First-principles data

[DFT-r2SCAN] δ-NW (P-6m2, No. 187), isolated In impurity (remark: it replaces W): dissolution energy at saturation = 1.34 eV, solute relaxation volume = 5.8 Å³ per solute atom
[DFT-HSE06] Cu3AsS4 (Pmn21), (100) surface, ending in CuAsS2 over Cu2S2, from the bulk band edges: VBM depth below vacuum = 6.02 eV
[r2SCAN with HSE06 band edges] As3Be2PSn2 (C2, No. 5), missing P atom, optimal growth conditions for forming the defect: formation energy in the +1 charge state with the Fermi level at the valence band maximum = 1.15 eV, formation energy in the 0 charge state with the Fermi level at the valence band maximum = 1.59 eV, formation energy in the -1 charge state with the Fermi level at the valence band maximum = 2.41 eV
[DFT-HSE06] yttrium magnesium selenide (Y2MgSe4) (Fd-3m, No. 227), (100)-oriented surface, top layer a half-occupied layer of Mg, then Y2Se4, from the bulk band edges: E_vac − E_CBM = 3.75 eV
[DFT-r2SCAN] TmN (Fm-3m), (100) surface, ending in TmN over TmN: outward relaxation of surface Tm atoms relative to the slab center = -0.06 Å, outward relaxation of surface N atoms relative to the slab center = -0.10 Å
[DFT-r2SCAN] AgNO3 (R3c, No. 161), neutral missing N atom, N-rich: unrelaxed defect formation energy = 6.49 eV, change in net magnetisation = 1 Bohr magnetons
[DFT-r2SCAN] magnesium zirconium nitride (MgZr2N) (R-3m, No. 166), (10-11)-oriented surface, top layer Mg, then Zr and, on the other side, top layer Zr, then N: averaged surface energy E_surf = 1.73 J/m^2, tensile surface stress averaged over both faces and all in-plane directions = 1.6 N/m
[DFT-HSE06] defect chalcopyrite CdGa2Se4 (I-4, No. 82), (102)-oriented surface, top layer CdGa2Se3, then Se, from the bulk band edges: VBM depth below vacuum = 6.67 eV